First-principles data

Formula & Case & Theory & Remark & Result \\
\hline
thermal ALD of RuSi on Ru/Si-terminated CsCl-type RuSi(110) from RuCp2, then SiHCl3, then H2 & doses: 10 Pa for 2 s then 100 Pa for 10 s then 100 Pa for 10 s, with 5 s purges & a mean-field microkinetic model on r2SCAN+rVV10//rev-vdW-DF2 (worse than guessing on published processes) & this model missed its lab check; growth from the precursor alone may be false; the model has no sink for the precursor's carbon, so any that stays limits growth; some by-products' volatility is assumed; no growth of RuSi, with solid SiC favoured; that may be false, as this functional puts deposition too far uphill & net Ru growth per cycle (200 °C) 0.00 atoms/nm²; net Si growth per cycle (200 °C) 0.00 atoms/nm² \\
thermal ALD of ruthenium films on Ru(0001) from RuF₅, with SiH(CH₃)₃ as the second reactant & doses: 10 Pa for 2 s then 100 Pa for 10 s, with 5 s purges & a mean-field microkinetic model on RPBE//rev-vdW-DF2 (worse than guessing on published processes) & this model missed its lab check; no growth of Ru, with solid C favoured; that may be false, as this functional puts deposition too far uphill & net Ru growth per cycle (200 °C) 0.00 atoms/nm²; net Ru growth per cycle (300 °C) 0.00 atoms/nm²; net Ru growth per cycle (400 °C) 0.00 atoms/nm² \\